Computed values

Formula	Space group	System	Method	Result
MnP-type WP	-	-	rMS-RPBEl	D(E) averaged from about 0.2 eV below to about 0.2 eV above E_F 0.374 states/eV per atom
Nb₃WMo₂(0 1 0) slab	Cm, no. 8	9.6 Å film	r2SCAN meta-GGA	D(E) averaged from about 0.2 eV below to about 0.2 eV above E_F 1.002 states/eV per atom
Zr2IrP	P21/m	-	DFT (PBEsol)	D(E) averaged from about 0.2 eV below to about 0.2 eV above E_F 0.731 states/eV per atom
Pu(0 1 0) slab	Fddd, no. 70	12.4 Å film	DFT (PBEsol)	D(E) averaged from about 0.2 eV below to about 0.2 eV above E_F 2.594 states/eV per atom
Hf₅Te₄(1 0 1) slab	I4/m, no. 87	14.1 Å film	SOGGA	D(E) averaged from about 0.2 eV below to about 0.2 eV above E_F 0.663 states/eV per atom
RuPdAs(1 1 0) slab	F4̄3m, no. 216	10.1 Å film	r²SCAN+SOC	D(E) averaged from about 0.2 eV below to about 0.2 eV above E_F 0.579 states/eV per atom
RhAg2F8	C2/m	(100) surface, 14.5 Å film	DFT (PBEsol)	D(E) averaged from about 0.2 eV below to about 0.2 eV above E_F 0.746 states/eV per atom; spin polarization P close to the Fermi level -57.29 %; largest atomic spin magnetic moment 0.854 Bohr magnetons
MgZrNi₂(0 1 0) slab	Amm2, no. 38	5.0 Å film	r2SCAN meta-GGA	D(E) averaged from about 0.2 eV below to about 0.2 eV above E_F 0.847 states/eV per atom
Fe2Zr3Si4	C2/m	-	r2SCAN meta-GGA	D(E) averaged from about 0.2 eV below to about 0.2 eV above E_F 0.461 states/eV per atom
Au₈Ge(1 1 0) slab	I4/mmm, no. 139	18.5 Å film	r²SCAN+SOC	D(E) averaged from about 0.2 eV below to about 0.2 eV above E_F 0.361 states/eV per atom
Hf2Co2Zn	-	(010) film, about 10 Å thick (on the ordered crystal's own axes), with Cu for the outermost Co	HSE06 hybrid DFT	D(E) averaged from about 0.2 eV below to about 0.2 eV above E_F 0.601 states/eV per atom
LiO3	Imm2	(100) surface, 8.2 Å film	r2SCAN meta-GGA	D(E) averaged from about 0.2 eV below to about 0.2 eV above E_F 0.405 states/eV per atom